We ran DFT (r2SCAN) on tetragonal Gd2O5Re [I4/m, No. 87] and found that its Re–O nearest-neighbor distance is 1.91 Å and its Gd–O nearest-neighbor distance is 2.30 Å.

We ran r2SCAN+rVV10 on monoclinic C9H5Cl2NO [P2/c, No. 13] and found that its H–O nearest-neighbor distance is 1.00 Å, its C–H nearest-neighbor distance is 1.08 Å, its C–N nearest-neighbor distance is 1.32 Å, its C–O nearest-neighbor distance is 1.33 Å, its C–C nearest-neighbor distance is 1.37 Å and its C–Cl nearest-neighbor distance is 1.73 Å.

We ran DFT (r2SCAN) on MnPd2Au3 [Fddd] and found that its Pd–Au nearest-neighbor distance is 2.82 Å, its Au–Au nearest-neighbor distance is 2.83 Å and its Mn–Au nearest-neighbor distance is 2.83 Å.

We ran DFT (r2SCAN) on Ti4Fe2As3 [Amm2] and found that its Fe–As nearest-neighbor distance is 2.40 Å and its Ti–As nearest-neighbor distance is 2.48 Å.

We ran DFT (r2SCAN) on tetragonal CuF4Li2 [P4_122, No. 91] and found that its Li–F nearest-neighbor distance is 1.89 Å and its Cu–F nearest-neighbor distance is 1.91 Å.

We ran DFT (r2SCAN) on Ti4FeZn3 [P4/mmm] and found that its Ti–Fe nearest-neighbor distance is 2.57 Å and its Ti–Zn nearest-neighbor distance is 2.72 Å.

When monoclinic GeMoO2 [P2/c, No. 13] is calculated with r2SCAN+U, the Ge–O nearest-neighbor distance is 2.12 Å and the Mo–O nearest-neighbor distance is 2.12 Å.

When monoclinic AgNiY3 [C2/m, No. 12] is calculated with DFT (r2SCAN), the Ni–Ni nearest-neighbor distance is 2.50 Å, the Y–Ni nearest-neighbor distance is 2.68 Å and the Ag–Ag nearest-neighbor distance is 2.77 Å.